Calculated properties

[revPBE] SnGeSi4 (Imm2): computed maximum gap around the Fermi energy = 0.370 eV, computed E_gap (HOMO-LUMO) = 0.370 eV
[LDA] Ga5ScN6 (R3, #146), substitutional O on the N site (site 3 of 4), 1 in 12: computed maximum gap around the Fermi energy = 1.765 eV, computed E_gap (HOMO-LUMO) = 0.000 eV
[PBE0] Mo2S2SeTe (P3m1, #156): computed maximum gap around the Fermi energy = 1.581 eV, computed E_gap (HOMO-LUMO) = 1.581 eV
[HSE06] ZnTe, neutral Te vacancy, 32-atom cell: computed maximum gap around the Fermi energy = 2.506 eV, computed E_gap (HOMO-LUMO) = 2.506 eV; vs lab value: undoped ZnTe (cubic, F-43m): band gap = 2.26 eV (300 K)